Computed values

We ran HSE06 on the Oᵢ–Nb_{Hf} center in m-HfO₂ (in its lowest form at each charge) (remark: not checked against measurements) and found that its relaxation volume (charge -1, Fermi level at the valence band top) is -2.3 Å³, its relaxation volume (charge -1, Fermi level at the conduction band bottom) is -2.4 Å³, its slope of the formation energy with tensile biaxial strain in the (001) plane (charge -1, Fermi level at the valence band top) is 86 meV/% and its slope of the formation energy with tensile strain under uniaxial stress along [100] (charge -1, Fermi level at the valence band top) is 58 meV/%.
We ran HSE06 on r2SCAN geometries on V_Zn at the Se core of the 30° Shockley partial dislocation in ZnSe in F4̄3m, no. 216 (Burgers vector 1/6⟨112⟩, line along ⟨110⟩, glide plane (111), lowest core structure found, one defect per 16.0 Å of line) (remark: the same calculation in r2SCAN missed its lab check in Si; the core shifts or is rebuilt, so it depends on the defects' spacing) and found that its binding energy to the dislocation (positive if they attract, Fermi level 1.03 eV above the valence band) is 1.21 eV and its binding energy to the dislocation (positive if they attract, Fermi level 2.31 eV above the valence band) is -0.43 eV.